Computed values

crystal	space group	theory	permittivity at 633 nm (ε1)	permittivity at 633 nm (ε2)
Pd4Cu5Au	P4/mmm	r2SCAN	-9.5	18
Cu3Au2Be2	C2/m	r2SCAN	-16	14
Mg3Pt12Sb	P4/mmm	r2SCAN	-6.0	32
Y2Pt3AuGe4	P-4m2	r2SCAN	-3.2	13
YAgIn5	P4/mmm	r2SCAN	-16	23
CaNi2SiAs	I4mm	r2SCAN	0.96	8.4
Sr2CuAuAs2	P-6m2	r2SCAN	19	6.0
HfTiNi4Al2	P4/mmm	r2SCAN	9.7	11